Calculated properties

PBEsol gives the (001) surface of TiTaGe (I4/mmm) (7.1 Å film) a density of states within about 0.2 eV of the Fermi level of 0.785 states/eV per atom.
LDA gives ZnY₃N (Cmcm) a density of states within about 0.4 eV of the Fermi level of 0.856 states/eV per atom.
r2SCAN gives a Pb_Ga center (next to 4 As) in Ga₄InP₂As₃ (I-4m2) (substitution level 1/20) a lattice constant a of 4.032 Å, a lattice constant c of 28.64 Å and a change in volume per atom of 2.096 %.
HSE06 predicts that the (001) facet of Nb₁₀Ti (C2/m) (slab thickness = 18.5 Å) (remark: doubtful: it includes the strain energy of another functional's geometry) has a surface energy of 2.6 J/m².
SG4 predicts that the (010) facet of Pd₅Rh (Cmmm) (slab thickness = 11.6 Å) has a density of states within about 0.2 eV of the Fermi level of 2.099 states/eV per atom.
PBEsol predicts that Pd₂PtAl (C2/m) has a bulk modulus of 212 GPa.
WC predicts that pyrite-type palladium dinitride (Pa-3) (remark: doubtful: it includes the strain energy of another functional's geometry) has a formation energy of 0.4 eV per atom.
HSE06 gives Sn₂Ba₃O₇ (I4/mmm) a computed widest gap near the Fermi level of 3.538 eV and a computed gap between filled and empty levels of 3.538 eV.